Simulation summary

Formula & Symmetry & Case & Theory & Result \\
\hline
Ag5Cl3I2 & Immm & +1% biaxial strain in the (001) plane & DFT-PBEsol & distance from Cl to its farthest first-shell neighbor 2.888 Å; ε⊥ (normal to the (001) plane) -1.346 % \\
Cs4As3Cl3 & Cm & -2% biaxial strain in the (001) plane & DFT-r2SCAN & distance from Cl to its farthest first-shell neighbor 3.564 Å \\
TlPbCl2Br & Pmma, no. 51 & at 3 gigapascals & DFT-PBEsol & distance from Cl to its farthest first-shell neighbor 3.114 Å; volume change -13.03 % \\
Cs2CdSnBr5Cl & Amm2, no. 38 & at 2 gigapascals & DFT-PBEsol & distance from Cl to its farthest first-shell neighbor 2.673 Å; volume change -6.248 % \\
Rb2FCl & Pma2, no. 28 & uniaxial strain ε = -1.5% along [100] & DFT-PBE & distance from Cl to its farthest first-shell neighbor 3.333 Å; ⟨ε⊥⟩ 0.367 % \\
CaMgCl4 & C2/m, no. 12 & uniaxial strain ε = -1% along [010] & PBE+D3(BJ) & distance from Cl to its farthest first-shell neighbor 2.740 Å; ⟨ε⊥⟩ 0.279 % \\
demicheleite-(Cl) (bismuth sulfide chloride) & Pnma, no. 62 & (001) biaxial strain, ε = -1% & r²SCAN+D3(BJ) & distance from Cl to its farthest first-shell neighbor 2.912 Å; ε⊥ (normal to the (001) plane) 1.707 % \\
ZrPtAs2Cl2 & P2/m, no. 10 & at 4.5 gigapascals & r²SCAN+D3(BJ) & distance from Cl to its farthest first-shell neighbor 2.528 Å; volume change -7.819 % \\